Calculated properties

At the rev-vdW-DF2 level, the band of the O-H stretch of OH bonded to Hf (the 3rd highest in wavenumber of 3 such; one mode per cell) at the reacting site before the step Hf-O-H* + AlMe3 → Hf-O-AlMe2* + CH4 (earlier: HfCl4 binds at O-H and loses Cl as HCl, then H2O replaces the grafted group's Cl with OH, releasing HCl (three times)) on hydroxylated α-cristobalite SiO2(101) (single silanols, 4.9 OH/nm²) (in-plane cell area of 1.6 nm²) shows an average interatomic distance in the bonds that stretch of 0.973 Å.
According to r²SCAN, F hopping between interstitial positions in hafnium in P63/mmc, hexagonal (at the top of the highest barrier on the 3D diffusion pathway, 3 Hf neighboring F) (remark: rough, from a coarse k-mesh) has a relaxation volume of 12.1 Å3.
At the optB88-vdW//rev-vdW-DF2 level, CH2 on CH3-covered, Si-terminated CoSi2(111) (CH3 coverage 5.4 nm⁻²) (in-plane cell area 1.12 nm²) (remark: the same calculation in rev-vdW-DF2 missed its lab check on clean surfaces; the surface itself rearranges) shows a formation energy w.r.t. CH4(g) + H2(g) of 0.71 eV and an E_ads − E_ads(clean surface), positive if weaker of -0.09 eV.
At the ωB97M-V/SMD//B3LYP-D4 level, the aqueous cleavage of the Hf-O bond of Hf(OH)F2-OHf(OH)3 (a cluster model of HfO2) by H2O2 (keeping its O-O bond) (3 further explicit waters, etchant at 1 mol/L, a path on which the metal first binds the new group) (remark: this method missed its lab check; includes the metal's uptake of water; the metal may hold too few waters; forms with a further bridge, which can be much lower, were left out) shows an electronic energy of the post-reactive complex measured from the reactants at infinite separation of -158.4 kJ/mol.
According to detailed balance with unit sticking on rev-vdW-DF2, Al(EtCp)Cl2 adsorbed on Al-terminated NiAl(100) (remark: this method missed its lab check on binding energies; an adsorbate's ring lies on the surface, and has nearly left its metal) has a base-10 logarithm of the desorption rate constant in s⁻¹ at 200 °C of -16.9, a base-10 logarithm of the desorption rate constant in s⁻¹ at 300 °C of -10.8 and a base-10 logarithm of the desorption rate constant in s⁻¹ at 400 °C of -6.5.
At the HSE06+rVV10 on r2SCAN+rVV10 geometries level, one Sr atom on suspended single-layer 1H-MoS2 with two adjacent S2 double vacancies, each an empty column (remark: the same calculation in r2SCAN+rVV10 missed its lab check) shows a transition-state energy for penetration relative to the free atom of -0.37 eV and an energy change from an adatom on the pristine sheet to the transition state for crossing the sheet of 1.20 eV.
At the harmonic transition-state theory on RPBE//rev-vdW-DF2 level, cyclo[CCCH2CH2CCHCH2CH2](ads) + O(ads) → cyclo[CCCH2CH2CCCH2CH2](ads) + OH(ads) on Ir(100) shows a log10 of the forward rate constant in s⁻¹ at 200 °C, per site at unit coverages of 2.3, a log10 of the forward rate constant in s⁻¹ at 300 °C, per site at unit coverages of 4.2, a log10 of the forward rate constant in s⁻¹ at 400 °C, per site at unit coverages of 5.5 and a base-10 logarithm of the per-site reverse rate constant in s⁻¹ at 300 °C and unit coverages of -0.2.
According to PBEsol ΔSCF on r2SCAN+rVV10 geometries, a Cl atom (bonded to Si, and to Ti of the surface; one of 2 alike) of intact adsorbed SiCl2 on bare, unpassivated (001) surface of the C54 polymorph of TiSi2 (surface coverage 0.64 nm⁻²) (remark: its lab check passed, but had no case like this; the thin slab distorts; the surface is metastable, as it has a lower form; at best metastable, as a reacted form is lower) has a Cl 2p3/2 core-level binding energy relative to E_F (calibrated against one experimental peak) of 199.52 eV.
According to binary-encounter-Bethe (BEB) theory on Hartree-Fock orbitals with an ωB97M-V threshold, gaseous VMe4 (name: tetramethylvanadium) (remark: not checked against measurements) has a Maxwellian EII rate coefficient at kT_e = 2 eV of 3.9e-16 m³/s.
At the PBE0-D3(BJ)/SMD//B3LYP-D4 with 12 explicit outer waters level, the acid dissociation [Pt(C2O4)(H2O)2] ⇌ [Pt(C2O4)(OH)(H2O)]⁻ + H⁺ in water (ligand, in any protonation state: oxalate) (remark: the same calculation in ωB97M-V/SMD missed its lab check; the method's mean absolute error on like measurements is 2.2 log units) shows an acid ionization constant (pK_a) at 25 °C of 4.8.
At the binary-encounter-Bethe (BEB) theory on G0W0 levels//ωB97X-D3(BJ) level, gaseous ZnMe2(thf) (name: dimethyl(tetrahydrofuran)zinc) (remark: not checked against measurements) shows a 70 eV total electron ionisation (EI) cross-section of 21.9 Å², a 100 eV total electron ionisation (EI) cross-section of 21.7 Å², a 200 eV total electron ionisation (EI) cross-section of 17.9 Å², a 500 eV total electron ionisation (EI) cross-section of 11.0 Å² and a 1000 eV total electron ionisation (EI) cross-section of 6.87 Å².
At the DFT-LDA level, a bilayer of PtSSe (S-Pt-Se from the bottom) on GaS in AbbA AbC stacking (site order bottom to top, uppercase = anion, coherently strained layers) (remark: not checked against measurements) shows a total-energy difference E_tot − E_tot(AbbA BcA) of 82.56 meV per unit cell, a spacing of the atomic planes bounding the van der Waals gap of 3.666 Å and a change in electrostatic potential from the bottom vacuum to the top vacuum of 608.8 mV.
According to r2SCAN ΔSCF on r2SCAN+rVV10 geometries, a Br atom (in Br3Ti; bonded to Ti) of reacted TiBr4 (split into Br3Ti (on O and Ru) and Br (on Ru)) on Ru(0001) with one hcp-bound O atom per four top-layer Ru atoms (2×2 periodicity) (surface coverage 0.99 nm⁻²) (remark: not checked against measurements; other products may be lower) has a ΔBE(Br 3d5/2) vs. Br bonded to Ti in TiBr4(g) (adsorbate-free surface work function Φ added) of -2.63 eV, a Br 3d5/2 BE shift, initial-state part (adsorbate-free surface WF added, reference: Br bonded to Ti in gas-phase TiBr4) of -0.85 eV and a Br 3d5/2 BE shift due to final-state effects, referenced to Br bound to Ti in TiBr4 vapor (WF of the adsorbate-free surface added to the BE) of -1.78 eV.
According to r2SCAN-D4//ωB97X-D3(BJ), the product complex of the gas-phase silylation MoH2(EtCp)2 + SiH4 → MoH2(EtCp)(SiH3) + EtCpH (singlet; EtCpH: 1-ethylcyclopentadiene) (remark: not checked against measurements) has a ΔH_298 with respect to the isolated reactants of 0.4 kJ/mol.
At the DD-r2SCAN + one-dimensional multiphonon theory with HSE06 coupling level, the (C(Si) + V(N)) complex in β-silicon nitride in P63/m, hexagonal (on N bonded to 3 Si at 1.73 Å on average, magnetization 0 μB per cell at charge +1 and 1 μB per cell at charge 0) (remark: such values missed their lab check badly, and real capture can be far faster) shows a direct multiphonon-emission cross section for valence-band hole capture at 300 K, q = 0 of 5.4e-22 cm².
According to DD-PBE0 on HSE06 geometries, Ag(Si) in zinc-blende Si0.5Ge0.5 in F-43m, cubic (an ordered alloy, charge +1, spin 1, about Cs symmetry, nucleus: Si with 4 Ge at 2.40 Å, 5.97 Å from the atom with the most spin, mean of 4 alike) (remark: the isotropic part lacks core polarization) has a Si-29 contact hyperfine constant of -3.59 MHz and a ²⁹Si anisotropic hyperfine parameter b (with A∥ = a + 2b) of -1.27 MHz.
According to ωB97M-V//ωB97X-D3(BJ), the gas-phase reaction BH2Br + H2 → BH3 + HBr has an Eckart transmission coefficient for the highest-energy transition state at 100 °C of 1.3, an Eckart transmission coefficient for the highest-energy transition state at 200 °C of 1.2, an Eckart transmission coefficient for the highest-energy transition state at 300 °C of 1.1 and an Eckart transmission coefficient for the highest-energy transition state at 400 °C of 1.1.
According to DFT-LDA, a sheet of NbOI2-type TaOBrI, Br side up and I side down (with no polar displacement, on its own relaxed lattice) (remark: not checked against measurements; it has no polar well) has a total energy with respect to the polar structure of 0.0 meV per 8-atom cell.
At the r2SCAN ΔSCF on r2SCAN+rVV10 geometries level, a surface O atom (bonded to 3 Zr, and to Cl of the adsorbate; 0.9 Å below the adsorbate-free surface's top heavy atom) beside intact adsorbed ClF3 on hydroxylated (-111) surface of monoclinic ZrO2 with 4.5 bridging OH groups per nm² (surface coverage 0.75 nm⁻²) (remark: its lab check passed, but had no case like this; at best metastable, as a reacted form is lower) shows a BE(O 1s) relative to E_vac of the surface prior to adsorption (single-line experimental calibration) of 535.25 eV, an O 1s CLS relative to the substrate component of 0.59 eV, an initial-state O 1s chemical shift referenced to the substrate signal of 0.84 eV and a screening component of the substrate-referenced oxygen 1s binding-energy shift of -0.25 eV.
At the r2SCAN+rVV10 on rescaled rev-vdW-DF2 geometries level, ruthenium replacing one tantalum atom 3.3 Å below the nitrogen-terminated (10-11) face of ε-phase TaN (remark: the same calculation in rev-vdW-DF2 missed its lab check on pure metals) shows a substitution energy of Ru for Ta relative to bulk Ru and bulk Ta of 3.13 eV.
At the r²SCAN level, Nb(Si) in 4H-silicon carbide (4H, Si(k) site, charge state -1, 2 unpaired electrons) (remark: rough, as its electronic state depends on the k-points) shows an on-site IFC of Nb (softest axis) of 12.5 eV/Å², an intermediate principal on-site spring constant k_mid of niobium of 26.6 eV/Å² and a maximum principal value of the onsite force-constant tensor Φ_ii of the niobium atom of 26.6 eV/Å².
At the r2SCAN+rVV10 level, the band of the O-H stretch of hydrogen-bonded OH bonded to two Al (the lower in wavenumber of 2 such; one mode per cell) at the reacting site before the step O-SiMe3* + AlMe3 → O-AlMe2* + SiMe4 (earlier: SiMe3(NMe2) binds at O-H and loses NMe2 as HNMe2) on hydroxylated α-Al2O3(0001), with 15.3 bridging OH per nm² (1.4 nm² cell) (remark: such values missed their lab check in r2SCAN+rVV10) shows a harmonic frequency ω of 3595 cm⁻¹ and a harmonic frequency ω of the deuterated analog (D for H) of 2617 cm⁻¹.
At the HSE level, Nb(Ga) in ordered Ga0.75Al0.25P in P-43m, cubic (alloy with ordered site occupancies) shows a nearest-neighbour Nb–P distance, charge state -1 of 2.44 Å and a distance of the Nb atom from the lattice site, charge -1 of 0.15 Å.
According to PBEsol on HSE06 geometries, the (Al(Y) + H(i)) complex in cubic yttrium oxide (charge 0, spin 1/2, on the Y site with 6 O at a mean 2.28 Å, about C1 symmetry, nucleus: O with 4 Y at 2.27 to 2.28 Å and 1 H at 2.59 Å, 2.59 Å from the atom with the most spin) (remark: this charge is never the stable one) has an isotropic hyperfine parameter a for ¹⁷O of -10.2 MHz, an anisotropic part b of the ¹⁷O hyperfine interaction (A∥ = a_iso + 2b) of -7.27 MHz, an eQV_zz/h at the ¹⁷O nucleus of -0.88 MHz and a Voronoi spin population of the atom of 0.046 electrons.